Computed values

We ran PBE+D3(BJ) on KNbCl6 [#216] (+2.4% biaxial strain parallel to (001), zero out-of-plane strain) and found that its min. optical phonon freq. at Γ (imag. as negative) is -29.92 cm-1.

We ran r2SCAN meta-GGA on NbZrV2Si4 [Pmm2] (at 12 GPa) and found that its volume is 14.1 A^3/atom.